Computed values

crystal, space group, case, method, remark, electron effective mass m* [m₀]
1T-HfSe2, -, -, LDA, -, 0.42
orthorhombic Be4ZnCd3S2Te6, "Fmm2, #42", -, HLE16, -, 0.23
monoclinic CsFeI3, "C2/m, #12", -, r2SCAN, doubtful, 3.91
monoclinic KAlSeS, "C2, #5", -, r2SCAN, -, 0.31
monoclinic Ag2In2GeO6, "C2/m, #12", -, revTPSS, -, 0.39
orthorhombic RbZnAuTe2, "Cmme, #67", -, HSE06, doubtful, 0.37
monoclinic MgPb7SeS7, "Cm, #8", -, PBEsol, -, 0.20
orthorhombic HRhS2, "Pmn21, #31", -, rVV10, -, 0.31
orthorhombic Ag2SiSTe2, "Cmc21, #36", -, r2SCAN, -, 0.17
Na3Cu3P2Se8, P1, -, PBEsol+D3, -, 0.20
rhombohedral Bi2SSe2, "R3m, #160", "two-dimensional structure, 2L", LDA, -, 0.11
Cd3Zn3S2Se4, Pm, -, PBEsol, -, 0.09